First-principles data

Compound; Case; Method; Remark; Result
polar Pca2₁ phase of ZrO2 with 6.25 cat.% Gd and compensating vacancies on 1.56% of O sites; film orientation (001), biaxial strain +3%, alloy model: one Zr30Gd2O63 SQS, domain state: single, tensor axes: 1 = long axis, 3 = P direction from the fluorite reference; r2SCAN+rVV10; not checked against measurements; "piezoelectric stress constant e33 -2.22 C/m2; piezoelectric stress constant e31 -3.34 C/m2; piezoelectric stress constant e32 -2.29 C/m2; piezoelectric stress constant e15 -0.52 C/m2; piezoelectric stress constant e24 0.55 C/m2"
orthorhombic Pca2_1 Hf0.5Zr0.5O2 with Al and Ga on 6.25% and 6.25% of the cation sites and compensating V_O on 3.12% of the O sites; fully relaxed (zero stress), one Hf14Zr14Al2Ga2O62 SQS realization, single ferroelectric domain, Voigt axes 1 ∥ long lattice vector and 3 ∥ P counted from fluorite; DFT-LDA; not checked against measurements; "piezoelectric stress constant e33 -1.67 C/m2; piezoelectric stress constant e31 -0.98 C/m2; piezoelectric stress constant e32 -1.48 C/m2; piezoelectric stress constant e15 -0.12 C/m2; piezoelectric stress constant e24 0.90 C/m2"
polar orthorhombic HfO2 with Sn substituting for 6.25% of the cations; film orientation (111), biaxial strain -2%, alloy model: one Hf30Sn2O64 SQS, domain state: single, tensor axes: 1 = long axis, 3 = P direction from the fluorite reference; DFT (PBEsol); not checked against measurements; "piezoelectric stress constant e33 -1.75 C/m2; piezoelectric stress constant e31 -1.34 C/m2; piezoelectric stress constant e32 -1.48 C/m2; piezoelectric stress constant e15 -0.15 C/m2; piezoelectric stress constant e24 0.67 C/m2"
wurtzite GaN alloyed with Gd at 16.7% of the cation sites; (0001)-oriented film at -2% biaxial strain, single Ga40Gd8N48 special quasirandom structure, monodomain; DFT (r2SCAN); not checked against measurements; "piezoelectric stress constant e33 0.70 C/m2; piezoelectric stress constant e31 -0.63 C/m2; piezoelectric stress constant e15 -0.46 C/m2; effective piezoelectric stress coefficient e31,f of a clamped film -0.89 C/m2"
polar orthorhombic ZrO2 (space group Pca2_1) with 6.25% of the cations replaced by Y and 6.25% by Nb; film orientation (001), biaxial strain 0%, alloy model: one Zr28Y2Nb2O64 SQS, domain state: single, tensor axes: 1 = long axis, 3 = P direction from the fluorite reference; DFT-LDA; not checked against measurements; "piezoelectric stress constant e33 -1.83 C/m2; piezoelectric stress constant e31 -1.29 C/m2; piezoelectric stress constant e32 -1.72 C/m2; piezoelectric stress constant e15 -0.18 C/m2; piezoelectric stress constant e24 0.83 C/m2"
wurtzite AlN alloyed with Y at 33.3% of the cation sites; (0001)-oriented film at -3% biaxial strain, single Al32Y16N48 special quasirandom structure, monodomain; r2SCAN+rVV10; not checked against measurements; "piezoelectric stress constant e33 1.34 C/m2; piezoelectric stress constant e31 -0.96 C/m2; piezoelectric stress constant e15 -0.79 C/m2; effective piezoelectric stress coefficient e31,f of a clamped film -1.60 C/m2"
polar orthorhombic ZrO2 (space group Pca2_1) with 3.12% of the cations replaced by Lu and 3.12% by Nb; fully relaxed (zero stress), one Zr30LuNbO64 SQS realization, single ferroelectric domain, Voigt axes 1 ∥ long lattice vector and 3 ∥ P counted from fluorite; DFT-LDA; not checked against measurements; "piezoelectric stress constant e33 -1.76 C/m2; piezoelectric stress constant e31 -1.29 C/m2; piezoelectric stress constant e32 -1.71 C/m2; piezoelectric stress constant e15 -0.19 C/m2; piezoelectric stress constant e24 0.79 C/m2"
orthorhombic Pca2_1 Hf0.5Zr0.5O2 with La and Ge on 6.25% and 3.12% of the cation sites and compensating V_O on 1.56% of the O sites; fully relaxed (zero stress), one Zr15Hf14La2GeO63 SQS realization, single ferroelectric domain, Voigt axes 1 ∥ long lattice vector and 3 ∥ P counted from fluorite; DFT (r2SCAN); not checked against measurements; "piezoelectric stress constant e33 -1.13 C/m2; piezoelectric stress constant e31 -1.56 C/m2; piezoelectric stress constant e32 -1.31 C/m2; piezoelectric stress constant e15 -0.18 C/m2; piezoelectric stress constant e24 0.71 C/m2"
wurtzite GaN with Y on 8.33% of the cation sites; (0001) film at +2% biaxial strain, one quasi-random Ga44Y4N48 cell, single domain; DFT-LDA; not checked against measurements; "piezoelectric stress constant e33 1.48 C/m2; piezoelectric stress constant e31 -0.37 C/m2; piezoelectric stress constant e15 -0.22 C/m2; effective piezoelectric stress coefficient e31,f of a clamped film -0.86 C/m2"
polar Pca2₁ phase of Hf0.5Zr0.5O2 with 6.25 cat.% Sc and compensating vacancies on 1.56% of O sites; film orientation (111), biaxial strain -3%, alloy model: one Hf15Zr15Sc2O63 SQS, domain state: single, tensor axes: 1 = long axis, 3 = P direction from the fluorite reference; DFT (r2SCAN); not checked against measurements; "piezoelectric stress constant e33 -1.78 C/m2; piezoelectric stress constant e31 -0.75 C/m2; piezoelectric stress constant e32 -1.72 C/m2; piezoelectric stress constant e15 -0.06 C/m2; piezoelectric stress constant e24 0.79 C/m2"
wurtzite GaN alloyed with Y at 41.7% of the cation sites; stress-free, Ga28Y20N48 SQS supercell, one configuration, monodomain; r2SCAN+rVV10; not checked against measurements; "piezoelectric stress constant e33 2.07 C/m2; piezoelectric stress constant e31 -0.67 C/m2; piezoelectric stress constant e15 -0.37 C/m2; effective piezoelectric stress coefficient e31,f of a clamped film -1.99 C/m2"
orthorhombic Pca2_1 HfO2 with Y and Gd on 3.12% and 3.12% of the cation sites and compensating V_O on 1.56% of the O sites; fully relaxed (zero stress), one Hf30YGdO63 SQS realization, single ferroelectric domain, Voigt axes 1 ∥ long lattice vector and 3 ∥ P counted from fluorite; hybrid DFT (HSE06); not checked against measurements; "piezoelectric stress constant e33 -1.26 C/m2; piezoelectric stress constant e31 -1.67 C/m2; piezoelectric stress constant e32 -1.38 C/m2; piezoelectric stress constant e15 -0.28 C/m2; piezoelectric stress constant e24 0.50 C/m2"
Mg/Si co-substituted wurtzite GaN with cation-site fractions of 16.7% Mg and 16.7% Si; (0001)-oriented film at -2% biaxial strain, single Ga32Mg8Si8N48 special quasirandom structure, monodomain; DFT-LDA; not checked against measurements; "piezoelectric stress constant e33 0.70 C/m2; piezoelectric stress constant e31 -0.66 C/m2; piezoelectric stress constant e15 -0.45 C/m2; effective piezoelectric stress coefficient e31,f of a clamped film -0.85 C/m2"
polar orthorhombic (Pca21) ZrO2 with Mn on 6.25% of the cation sites and compensating vacancies on 3.12% of the O sites; stress-free, one quasi-random Zr30Mn2O62 cell, single domain, axis 1 the long one and 3 along the polarization as counted from fluorite; hybrid DFT (HSE06); not checked against measurements; "piezoelectric stress constant e33 -1.01 C/m2; piezoelectric stress constant e31 -1.60 C/m2; piezoelectric stress constant e32 -1.63 C/m2; piezoelectric stress constant e15 -0.26 C/m2; piezoelectric stress constant e24 0.53 C/m2"
Ca/Zr co-substituted wurtzite AlN with cation-site fractions of 8.33% Ca and 8.33% Zr; (0001)-oriented film at -1% biaxial strain, single Al40Ca4Zr4N48 special quasirandom structure, monodomain; r2SCAN+rVV10; not checked against measurements; "piezoelectric stress constant e33 1.50 C/m2; piezoelectric stress constant e31 -0.70 C/m2; piezoelectric stress constant e15 -0.44 C/m2; effective piezoelectric stress coefficient e31,f of a clamped film -1.28 C/m2"
wurtzite GaN with Li on 4.17% of the cation sites and Hf on 8.33% of the cation sites; stress-free, one quasi-random Ga42Hf4Li2N48 cell, single domain; DFT-LDA; not checked against measurements; "piezoelectric stress constant e33 1.05 C/m2; piezoelectric stress constant e31 -0.48 C/m2; piezoelectric stress constant e15 -0.31 C/m2; effective piezoelectric stress coefficient e31,f of a clamped film -0.82 C/m2"